Simulation summary

At the DFT-r2SCAN level, Cu substituting for Si at the coincidence interface of tetragonal MoSi2(110) with Ti-terminated TiN(111) (one solute atom per 0.71 nm², matched at 4:9 surface cells, rotated by 0.1°, TiN strained by 0.9% and 0.6%) (remark: not checked against measurements; an idealized interface, with no sites tried inside the TiN) shows a lowest segregation energy, referenced to a substitutional site in bulk MoSi2 (negative values favour segregation) of -0.35 eV.

According to DFT-r2SCAN, MoSi2 (C11b), (103)[010] symmetric tilt GB, Mn on Mo site (solute concentration at the boundary of 1 atom/0.99 nm²) (remark: not checked against measurements) has a lowest segregation energy, referenced to a substitutional site in bulk MoSi2 (negative values favour segregation) of -0.26 eV.